Simulation summary

| Compound | Symmetry | Case | Method | Remark | Result |
|---|---|---|---|---|---|
| gas-phase reaction Ga(NEt2)3 → Ga(NHEt)(NEt2)2 + C2H4 | - | - | PBE0-D3(BJ) | not checked against measurements | heat of reaction at 298 K (ΔH, negative if exothermic) 88.2 kJ mol⁻¹; entropy of reaction at 298 K and 1 bar 171 J/(mol K) |
| vapor-phase conversion of InCl$_{3}$ and BH$_{3}$ into InHCl$_{2}$ and BH$_{2}$Cl by exchange of ligands | - | - | ωB97X-D3(BJ) | - | ΔS$_{rxn}$ at 298 K and 1 bar 22.1 J/(mol K); ZPE correction to ΔH$_{rxn}$ -0.1 kJ mol⁻¹ |
| alpha-cristobalite SiO$_{2}$ (101) surface, single silanol coverage 4.9 /nm² | - | reaction O-SiH3* + H2O → O-SiH2(OH)* + H2 (co-reactant's ligand exchange; following O-H* + SiH3(NiPr2) → O-SiH3* + HNiPr2; the grafted Si is bonded to one O of the surface), 1.63 nm² cell | transition-state theory on rev-vdW-DF2//r2SCAN+rVV10 | r2SCAN+rVV10 missed its lab check on barriers | log k (base 10, s⁻¹) referenced to the adsorbed state, T = 300 °C 0.9; log k (base 10, s⁻¹) referenced to the adsorbed state, T = 400 °C 2.3 |
| free-standing ZrO$_{2}$ slab (parent phase: polar orthorhombic Pca21, orientation: (101), cation layers: 8) | - | polar axis c, with 1 × (NH2⁻ added on the positive face and H⁺ added on the negative face) per 37 Å² cell | r2SCAN+rVV10 | not checked against measurements | layer-averaged cation Bader charge (cation layer 7, numbered from the positive face of the polarisation) 2.68 e; layer-averaged cation Bader charge (cation layer 8, numbered from the positive face of the polarisation) 2.61 e |
| CH$_{3}$O/Al$_{3}$Ti(110) (Al-terminated) | - | - | rev-vdW-DF2 | - | q$_{ads}$ (Bader) -0.97 e; ΔΦ$_{ads}$ at an area of 1.4 nm² per adsorbate -0.30 eV; largest harmonic frequency of the adsorbed species 3028 1/cm |
| Ir | Fm$\bar{3}$m | in hydrostatic tension | r2SCAN meta-GGA | past the first instability in r2SCAN | stiffness of the softest long-wavelength acoustic mode at 8% mean linear strain 95.3 GPa; stiffness of the softest long-wavelength acoustic mode at 10% mean linear strain 69.4 GPa |
| the aqueous cleavage of the Si-Ge bond of SiH(GeH3)2-GeH3 (a cluster model of SiGe) by HF2⁻ | - | 3 further explicit waters, etchant at 1 mol/L, associative path | PBE0-D3(BJ)/SMD//B3LYP-D4 | this method missed its lab check | G(TS4) − G(separated reactants) at 25 °C (TS4 involving 2 H transfers) 101.5 kJ mol⁻¹; Gibbs energy ΔG of the post-reactive complex relative to the reactants at infinite separation (25 °C) -4.7 kJ mol⁻¹ |
| Ti(NH)Cl$_{2}$(a) → TiCl$_{2}$(a) + NH(a), TiN(100), N/Ti termination | - | - | rev-vdW-DF2 | the barrier may be too low, as DFT didn't follow the whole path | titanium-nitrogen distance in the activated complex (bond being broken) 3.30 angstrom; ν‡ (magnitude of the imaginary frequency, fixed slab) 70 1/cm; total net Bader charge of the adsorbed species in the TS geometry -0.93 e; ΔZPE‡ (forward) -0.01 eV |
| Al(CH$_{3}$)$_{3}$_ads + MoI$_{4}$_ads → Al(CH$_{3}$)$_{3}$I_ads + MoI$_{3}$_ads over Mo(110) | - | - | harmonic transition-state theory on optB88-vdW//rev-vdW-DF2 | the same calculation in rev-vdW-DF2 missed its lab check on barriers; an adsorbate has partly split; a pose with a barely broken bond is lower; a bond is so stretched that an adsorbate may be little more than its pieces; close to its periodic image, so may depend on the cell's size; a lower minimum than the products' lies just after the saddle; only an estimate, as no saddle converged; a reactant or product has no intact minimum | log10 of the reverse rate constant in s⁻¹ at 300 °C, per site at unit coverages 13.1 |
| the gas-phase addition OsO4 + HCHO → OsO2(HCOO)(OH) | - | - | ωB97M-V//ωB97X-D3(BJ) | not checked against measurements | heat of reaction ΔH at 298 K -194.3 kJ mol⁻¹; ΔG$_{rxn}$ (100 °C, 1 bar) -143.7 kJ mol⁻¹; ΔG$_{rxn}$ (200 °C, 1 bar) -129.9 kJ mol⁻¹; ΔG$_{rxn}$ (300 °C, 1 bar) -116.2 kJ mol⁻¹; ΔG$_{rxn}$ (400 °C, 1 bar) -102.7 kJ mol⁻¹ |
| NiSi | Pnma | boron at an interstitial site ($\mathrm{B_{i}}$) | LAK + defect scattering theory | not checked against measurements | direction-averaged residual resistivity per atomic percent in the dilute limit 12.1 μΩ cm per at.% |
| gas-phase reaction BeEt2 → BeHEt + C2H4 | - | - | transition-state theory on PBE0-D3(BJ) | not checked against measurements; the saddle lies below the separated products | log10 of the first-order rate coefficient at the high-pressure limit, in s⁻¹, at 200 °C -1.5; log10 of the first-order rate coefficient at the high-pressure limit, in s⁻¹, at 300 °C 0.9; log10 of the first-order rate coefficient at the high-pressure limit, in s⁻¹, at 400 °C 2.7 |
| gas-phase electron-impact dissociative ionization e + AlH$_{2}$Cl → AlH$_{2}$⁺ + Cl + 2e | - | - | ωB97M-V//ωB97X-D3(BJ) | not checked against measurements | thermochemical threshold at 0 K 12.18 eV |
| dissociation of adsorbed CHOH into COH* and H* on Al-terminated θ-CuAl$_{2}$(001) | - | - | r2SCAN+rVV10//rev-vdW-DF2 | the same calculation in rev-vdW-DF2 missed its lab check | E$_{a}$ from the adsorbed reactant 2.00 eV |
| (31$\bar{4}$2) twin boundary in hexagonal close-packed osmium | - | - | PBEsol + Landauer transport | the same calculation in r2SCAN missed its lab check | resistance–area product (RA) 1.35 fΩ m²; mean electron reflectivity 63.0 %; area-normalized Landauer conductance 0.4656 ×10¹⁵ S/m² |
| amorphous InGaO_x (In/Ga = 1/2) | - | 12 O atoms (those within 4 Å of the defect) at an O vacancy (charge +2; the missing O was bonded to 4 Ga; nearest metals Ga at 2.1 Å, Ga at 2.1 Å, Ga at 2.1 Å, Ga at 2.2 Å and Ga at 3.3 Å) | r2SCAN meta-GGA | not checked against measurements; a learned potential made the glass; without the cell's charged background, about 0.2 eV higher per unit of positive charge | average initial-state O 1s BE shift vs. the same atoms in the defect-free cell 0.27 eV |
| defect complex of an oxygen vacancy and an added hydrogen atom near the a-Al$_{2}$O$_{3}$/a-In$_{3}$GaZn$_{2}$O$_{8}$ heterointerface | - | 0.4 Å into the amorphous Al2O3 from interface 1 | r2SCAN meta-GGA | one site in one model; one charge is only metastable; the passivant doesn't stay bonded at the defect; includes a wider rearrangement of the stack; its depth differs with its charge; the same calculation in HSE06 missed its lab check | Fermi level above the amorphous In$_{3}$GaZn$_{2}$O$_{8}$ VBM at which charge states +3 and +1 have equal formation energy 2.25 eV |
| amorphous Al$_{2}$SiO$_{5}$ with one added La atom | - | charge +3, mean over cells' lowest sites | r2SCAN meta-GGA | this method missed its lab check; a learned potential made the glass | d$_{NN}$ of La 2.37 angstrom |
| Ru(CO)$_{4}$* → Ru(CO)$_{3}$* + CO* on Ru(0001) precovered with 3.9 H atoms/nm² | - | 1.02 nm² cell | harmonic transition-state theory on optB88-vdW//rev-vdW-DF2 | the same calculation in rev-vdW-DF2 missed its lab check on clean surfaces' barriers; a ligand is bound by another atom than usual; an adsorbed state may be short-lived; the search may have missed a lower arrangement of the layer; an earlier saddle may be higher; may be too fast, as any rise to the separated fragments isn't counted | log10(k$_{f}$/s⁻¹) at 200 °C 11.8; log10(k$_{f}$/s⁻¹) at 300 °C 12.1; log10(k$_{f}$/s⁻¹) at 400 °C 12.4 |
| gaseous CuCp(CO) | - | name: carbonyl(cyclopentadienyl)copper | ωB97M-V//ωB97X-D3(BJ) | not checked against measurements; the ion is at best metastable | adiabatic electron affinity EA_ad -0.15 eV; anion vertical electron detachment energy (VEDE) 0.83 eV |
| originally adsorbate-free Ge(100) with buckled dimer rows in p(2×2) order, with 1.6 HF nm⁻² added by adsorption | - | removal of one surface atom as GeF2(g), 1.28 nm² cell | RPBE//r2SCAN+rVV10 | not checked against measurements; an upper bound | energy required for removal at the least strongly held site found, any ligands being taken from the surface 2.10 eV |
| isolated B⁰–K⁰ atom pair | - | lowest electronic state found, relative to the separate atoms | scalar-relativistic PBE0 | not checked against measurements | energy relative to the separated atoms at R = 0.07 Å 12160.6 eV; energy relative to the separated atoms at R = 0.1 Å 7204.4 eV; energy relative to the separated atoms at R = 0.125 Å 5078.3 eV; energy relative to the separated atoms at R = 0.15 Å 3771.4 eV; energy relative to the separated atoms at R = 0.2 Å 2288.2 eV; energy relative to the separated atoms at R = 0.25 Å 1480.4 eV |
| surface reaction CHC(ads) → CH(ads) + C(ads) on Si-terminated PtSi(011) (lattice constants b < a < c) | - | - | harmonic transition-state theory on optB88-vdW//rev-vdW-DF2 | the same calculation in rev-vdW-DF2 missed its lab check on barriers; the surface itself rearranges; only an estimate, as no saddle converged | log10(k$_{f}$/s⁻¹) at 200 °C -15.5; log10(k$_{f}$/s⁻¹) at 300 °C -10.9; log10(k$_{f}$/s⁻¹) at 400 °C -7.6; log10 of the reverse rate constant in s⁻¹ at 300 °C, per site at unit coverages 7.9 |
| amorphous phase of In-Ga-Zn-O with 2:1:3 cation stoichiometry | - | O atom (neighbours Ga at 1.84 Å (which has 3 O), Zn at 2.00 Å (4 O), In at 2.40 Å (5 O), In at 2.46 Å (6 O); 2.54 Å from the defect) at an O vacancy (charge +1; the missing O was bonded to 1 Ga and 3 Zn; nearest metals Ga at 1.8 Å, Zn at 1.9 Å, Zn at 2.4 Å, Zn at 2.4 Å and Zn at 3.3 Å) | HSE06 on r2SCAN geometries | a learned potential made the glass; it may ionize in a larger cell; this form is never the stable one in HSE06 | integrated s spin density within the atom's PAW sphere 0.005 electrons; atomic p spin population (PAW sphere) 0.051 electrons |
| amorphous In-Zn-O (In:Zn = 1:2) containing one interstitial O$_{2}$ molecule | - | at a site beside a void where it rests at charge 0 as a triplet O2 molecule, with O bonded to In at 2.52 Å, In at 2.55 Å, and O bonded to Zn at 2.49 Å | HSE06 hybrid DFT | a learned potential made the glass; not checked against measurements, and a related check on crystals missed; one site in one model; includes a lasting rearrangement of the glass | (0/2−) defect level below the bottom of the conduction band 0.74 eV; (−/2−) defect level below the bottom of the conduction band 0.71 eV |
| aqueous reaction Si(NH$_{2}$)$_{2}$NH(SiH$_{2}$NH) (ring cluster model of silicon nitride) + OH⁻ with Si–N cleavage at Si(NH$_{2}$)$_{2}$-NH | - | 3 further explicit waters, etchant at 1 mol/L, associative path | LC-ωPBE-D3(BJ)/SMD//B3LYP-D4 | this method missed its lab check; the change with temperature is unreliable; ωB97M-V's Si-N barriers are far below those from measured etch rates | log10 of the reaction rate per bond in 1/s from the Eyring equation at 80 °C with 1 M etchant 2.2 |
| CH$_{3}$CHC on the (111) surface of nickel | - | - | RPBE//rev-vdW-DF2 | the same calculation in rev-vdW-DF2 missed its lab check | formation energy w.r.t. CH$_{4}$(g) + H$_{2}$(g) 3.46 eV |
| the reaction Ru(C6H6)(chd)* → Ru(cyclo[CCHCHCHCHCH])(chd)* + H* on Al-terminated RuAl(100) | - | chd: 1,3-cyclohexadiene | optB88-vdW//rev-vdW-DF2 | the same calculation in rev-vdW-DF2 missed its lab check; the barrier may be too low, as DFT didn't follow the whole path | E$_{a}$ from the adsorbed reactant 0.67 eV; TS energy vs. gas-phase reactant -0.08 eV |
| monoclinic CoGe | C2/m | r2SCAN structure, axes b < c < a | r2SCAN meta-GGA | - | resistivity scaling figure of merit ρλ (constant-λ approximation, from orientation-averaged σ) 12.0 ×10⁻¹⁶ Ω m² |
| AgMo$_{6}$Se$_{8}$ | R$\bar{3}$ | r2SCAN structure | r2SCAN+SOC + Boltzmann transport with a constant mean free path | the same calculation in r2SCAN missed its lab check | 295 K ordinary Hall coeff. (low field, B along a, − for electrons, + for holes) -1.33 ×10⁻¹⁰ m³/C; ordinary Hall coefficient R$_{0}$ in the low-field limit (T = 295 K, H ∥ c, negative for electrons) -5.12 ×10⁻¹⁰ m³/C; direction-averaged initial slope dρ_H/dB of the ordinary Hall resistivity at 295 K (negative if electron-like) -2.60 ×10⁻¹⁰ m³/C |
| gaseous MnCl(CO)4 | - | name: tetracarbonylchloromanganese | ωB97M-V//ωB97X-D3(BJ) | not checked against measurements; the double hybrid and the other functionals disagree | vertical ionization potential 8.90 eV |
| gas-phase dissociation AlH(nPr) → Al(nPr) + H | - | - | B2GP-PLYP-D3(BJ)//ωB97X-D3(BJ) | not checked against measurements | bond dissociation energy (BDE) at 0 K 1.99 eV |